Calculated properties

LuNi2B2C (space group I4/mmm) (+2.4% biaxial strain in the (110) plane) was studied in optB88-vdW, where its mean atomic volume equals 11.0 Å3/atom.

Within optB86b-vdW, Zr2FePd3 (space group R-3m) is found to have a mean atomic volume of 16.5 Å3/atom.

Within PET-OMat-S (machine-learned potential), Hf2WTiO8 (space group Cmm2) is found to have a mean atomic volume of 12.1 Å3/atom.

the scandium aluminum nitride Sc2AlN3 (space group P-3m1) was studied in r²SCAN, where its mean atomic volume equals 10.3 Å3/atom.